Crystal, Symmetry, System, Theory, Volume per atom [Å^3/atom]
Cs2TiSe3, "Cmcm, orthorhombic", -, SG4, 34
WMoO6, "R3m, rhombohedral", +1% uniaxial strain along [0001], ωB97X, 14
TiPtNiZn, "F222, orthorhombic", -, optPBE-vdW, 14
Y2H2SeS3, Pm, -, MACE-MPA-0+D3(BJ) (machine-learned potential), 21